DFT results

Calculations on NiBi3 in Pnma with r²SCAN+rVV10 yield a one-dimensional r.m.s. amplitude of vibration of nickel atoms at 0 K of 0.047 Å and a one-dimensional r.m.s. amplitude of vibration of bismuth atoms at 0 K of 0.041 Å.
With r²SCAN+SOC, we obtain for holes in Li4BH10N3 in I2_13, No. 199 (remark: The holes are so heavy that they may hop rather than move in bands, which the calculation assumes) a max. power factor/τ (T = 300 K) of 5.0 ×10¹⁰ W/(m K² s), a max. power factor/τ (T = 600 K) of 6.6 ×10¹⁰ W/(m K² s) and a max. power factor/τ (T = 900 K) of 6.7 ×10¹⁰ W/(m K² s).
With HSE06+SOC, we obtain for electrons in AuSiAs in C2 a max. power factor/τ (T = 300 K) of 19 ×10¹⁰ W/(m K² s), a max. power factor/τ (T = 600 K) of 54 ×10¹⁰ W/(m K² s) and a max. power factor/τ (T = 900 K) of 91 ×10¹⁰ W/(m K² s).
With r²SCAN+SOC, we obtain for free carriers (electrons) in Ca3SrSi2 in Pmc2_1, No. 26 (remark: The undoped crystal's own electrons and holes change the coefficient by 10 μV/K or more up to 10¹⁹ per cm³ at 900 K, and the second set's often at heavier doping and lower temperature too. Those values hang on the gap, and on giving electrons and holes the same relaxation time. r2SCAN usually makes a gap too narrow. HSE06 gives these bands a gap of 0.81 eV) a max. power factor/τ (T = 300 K) of 6.3 ×10¹⁰ W/(m K² s), a max. power factor/τ (T = 600 K) of 21 ×10¹⁰ W/(m K² s) and a max. power factor/τ (T = 900 K) of 36 ×10¹⁰ W/(m K² s).
Calculations on CdAg2SiTe2Se2 in C2, No. 5 with r²SCAN+rVV10 and r²SCAN yield a 46 component of the elastic stiffness tensor in Voigt notation of -0.8 GPa.
Calculations on holes in Ag2ZnSnTeS3 in Cm with r²SCAN+SOC (remark: The undoped crystal's own electrons and holes change the coefficient by 10 μV/K or more up to 10¹⁹ per cm³ at 600 K and up to 10²⁰ at 900 K, and the second set's often at heavier doping and lower temperature too. Those values, of which some even have their sign reversed, hang on the gap, and on giving electrons and holes the same relaxation time. r2SCAN usually makes a gap too narrow. HSE06 gives these bands a gap of 0.89 eV) yield a thermoelectric power (TEP) at room temperature with doping of 1e+18 per cubic centimetre of 618 uV/K, a thermoelectric power (TEP) at room temperature with doping of 1e+19 per cubic centimetre of 422 uV/K, a thermoelectric power (TEP) at room temperature with doping of 1e+20 per cubic centimetre of 231 uV/K and a thermoelectric power (TEP) at room temperature with doping of 1e+21 per cubic centimetre of 73 uV/K.
With r²SCAN+SOC, we obtain for Y2Se2S in Cmcm (remark: The undoped crystal's own electrons and holes change the coefficient by 10 μV/K or more up to 10¹⁸ per cm³ at 900 K, and the second set's often at heavier doping and lower temperature too. Those values hang on the gap, and on giving electrons and holes the same relaxation time. r2SCAN usually makes a gap too narrow. HSE06 gives these bands a gap of 1.27 eV) an intrinsic carrier density at 600 K of 7.1e+15 cm^-3 and an intrinsic carrier density at 900 K of 2.4e+17 cm^-3.
Calculations on holes in Al3InP4 in P-43m, No. 215 with HSE06+SOC yield a thermoelectric power (TEP) at 600 K with doping of 1e+18 per cubic centimetre of 684 uV/K, a thermoelectric power (TEP) at 600 K with doping of 1e+19 per cubic centimetre of 486 uV/K, a thermoelectric power (TEP) at 600 K with doping of 1e+20 per cubic centimetre of 292 uV/K and a thermoelectric power (TEP) at 600 K with doping of 1e+21 per cubic centimetre of 118 uV/K.